Computed values

a single Sn adatom on bare TaC(100) by transition-state theory on rev-vdW-DF2 with r2SCAN+rVV10's prefactor (remark: the same calculation in r2SCAN+rVV10 missed its lab check on barriers) => per-path rate constant for hopping in the lowest-barrier direction at 25 °C 580 s⁻¹, per-path rate constant for hopping in the lowest-barrier direction at 100 °C 43000 s⁻¹, per-path rate constant for hopping in the lowest-barrier direction at 250 °C 5.8e+06 s⁻¹, per-path rate constant for hopping in the lowest-barrier direction at 400 °C 8.9e+07 s⁻¹
bare (111)-oriented copper surface, surface Cu atom (bonded to 9 Cu, and to W of the adsorbate; 0.1 Å below the adsorbate-free surface's top heavy atom) beside the adsorbed product of the step WCl4* → WCl3* + Cl* (earlier: WCl5 dissociates at its bond to Cl), coverage 1.14 per nm² by r2SCAN on r2SCAN+rVV10 geometries (remark: the product may have lower forms) => atoms-in-molecules (AIM) charge on Cu in the ground state -0.15 e, Cu Bader charge (core-hole state, incl. hole charge) 0.36 e
a regular Si-O bond near the interface of monoclinic HfO2(001) on amorphous SiO2, 0.6 Å into the amorphous SiO2 from interface 1, total charge 0, reaction: Si-O + HCl → Si-Cl + H-O by r2SCAN (remark: one path at one site in one model; the bonds that change differ from those named; an end point may not be fully relaxed; not checked against measurements) => energy barrier from the initial state to the transition state 2.05 eV, reverse activation energy 0.69 eV, reaction energy ΔEr (EFS − EIS) 1.36 eV
low-cristobalite SiO2(101) (single-silanol coverage: 4.9 nm⁻²), band of the bend of OH bonded to Hf and Si (one mode per cell) at the reacting site after the step O-HfBr3* + H2S → O-HfBr2(SH)* + HBr (earlier: HfBr4 binds at O-H and loses Br as HBr), 1.6 nm² cell by HSE06-D3(BJ) (remark: not checked against measurements; the product may have lower forms) => IIR per cell (E ⊥ surface) 180 km/mol
amorphous phase of In-Ga-Zn-O with 1:3:2 cation stoichiometry, Zn atom (bonded to 3 O and 1 H; to 4 O without the defect; 1.75 Å from the defect) at an O vacancy holding two H (charge 0; as two H on metals; the missing O was bonded to 1 Ga and 3 Zn; nearest metals Zn at 1.7 Å, Zn at 2.0 Å, Ga at 2.3 Å, Zn at 2.9 Å and Ga at 3.2 Å) by HSE06 on r2SCAN geometries (remark: such values missed their lab check; a learned potential made the glass) => C_Q (e²qQ/h) of ⁶⁷Zn -14.3 MHz
aqueous cleavage of the Si-Si bond of Si(OH)3-SiH2PH2 (a cluster model of phosphorus-doped silicon) by F⁻, 3 further explicit waters, etchant at 1 mol/L, associative path by ωB97M-V/SMD//B3LYP-D4 (remark: this method missed its lab check) => free energy of the pre-reaction complex with respect to the isolated reactants at 25 °C 12.2 kJ/mol, Gibbs free energy of the first transition state (Si-F bond formation) relative to the separated reactants at 25 °C 36.2 kJ/mol, free energy of the adduct intermediate relative to the isolated reactants at 25 °C 28.3 kJ/mol, ΔG(TS2) vs. separated reactants (Si-Si breaks, H transfer, 25 °C) 40.4 kJ/mol, relative Gibbs energy of the post-reaction complex (25 °C, separated reactants as zero) -81.9 kJ/mol
3C-SiC, Pt replacing Si, 3C polytype, charge +1, spin 1/2, about C1 symmetry, nucleus: C with 3 Si at 1.86 to 1.89 Å and 1 Pt at 2.03 Å, 2.03 Å from the atom with the most spin by PBEsol on HSE06 geometries => ¹³C isotropic hyperfine parameter a_iso 12.3 MHz, anisotropic ¹³C HFC A_aniso (A∥ = A_iso + 2A_aniso) 15.6 MHz, integrated spin magnetization in the atom's Voronoi volume 0.161 electrons
non-crystalline In-Ga oxide of metal composition In:Ga = 1:1, O atom (bonded to 2 In and 1 Ga at 1.90 to 2.05 Å), defect-free, quenched sample 7 by LAK on r2SCAN geometries (remark: such values missed their lab check; a learned potential made the glass) => C_Q (e²qQ/h) of ¹⁷O 1.80 MHz
Zn_i in amorphous Zn2SiO4, charge +2, Fermi level at mid-gap, mean over cells' lowest sites by HSE06 on r2SCAN geometries (remark: not checked against measurements; a learned potential made the glass) => solution energy relative to a free Zn atom -2.73 eV
glassy La2Hf2O7, reaction Hf-O + H2O → Hf-OH + H-O of one molecule with one Hf-O bond, lowest found in a search over such bonds by PBE0-D3(BJ) on r2SCAN+rVV10 geometries (remark: the same calculation in r2SCAN+rVV10 missed its lab check on reaction energies; a learned potential made the glass; the search is unsure in glasses with a metal; may be too high, as the bonds picked for it gave no value; the attacked bond doesn't fully break; the energy may include a settling of the glass) => overall reaction energy from the free gas molecule and guest-free glass to the product (negative if downhill) -0.57 eV
polar orthorhombic (Pca21) HfO2 with Sc on 12.5% of the cation sites and Mo on 6.25% of the cation sites, stress-free, one quasi-random Hf26Sc4Mo2O64 cell, single domain, axis 1 the long one and 3 along the polarization as counted from fluorite by HSE06 (remark: not checked against measurements) => piezoelectric coefficient e33 -1.75 C m⁻², piezoelectric coefficient e31 -2.94 C m⁻², piezoelectric coefficient e32 -1.80 C m⁻², piezoelectric coefficient e15 -0.55 C m⁻², piezoelectric coefficient e24 0.40 C m⁻²
bilayer of α-In2Se3-type In2Te3 (fourfold side down) in AbBcA CaAbC stacking, sites lettered from the bottom, anions in capitals by HSE06 on r2SCAN+rVV10 geometries (remark: not checked against measurements; a layer's own planes slip at some shifts, so it may keep its form only by symmetry) => calculated bandgap 0.34 eV